Calculated properties

We ran optPBE-vdW on CrW₂TiN₄ (P3m1, #156) (-3.6% biaxial strain in the (0001) plane, other dimensions held) and found that its DOS within ~0.4 eV of EF is 0.476 states/eV per atom.
When CuCaCl₄ (I4/mcm, #140) is calculated with DFT (PBEsol) (remark: doubtful: two programs disagree under PBEsol), the DOS within ~0.4 eV of EF is 0.257 states/eV per atom.
When CaTaO2 (C2/m) (on the lattice of CaVO2) is calculated with PBEsol+SOC, the DOS within ~0.4 eV of EF is 0.359 states/eV per atom.
We ran BEEF-vdW on FeZn2 (I4/mmm) (spins up-up-down) and found that its DOS within ~0.4 eV of EF is 0.657 states/eV per atom, its spin polarization ratio near the Fermi energy is -11.60 %, its largest on-site spin moment is 2.426 μB and its ΔE vs. the FM-start solution is 198.6 meV per Fe atom.
When In₃CdZn₂Sr₃Ba₃ (Imm2, #44) is calculated with DFT (PBEsol), the DOS within ~0.4 eV of EF is 0.713 states/eV per atom.
We ran r²SCAN+rVV10 on Pb₂SnPd₉ (P-3m1, #164) and found that its DOS within ~0.4 eV of EF is 0.447 states/eV per atom.
When Al₂Nb₄BC (P312, #149) (on the lattice of Nb4Ga2BC) is calculated with OFR2, the DOS within ~0.4 eV of EF is 0.374 states/eV per atom.
We ran PBEsol+SOC on Sb2AsTe (P2/m) (P2/m order with 67% unlike pairs) and found that its DOS within ~0.4 eV of EF is 0.553 states/eV per atom.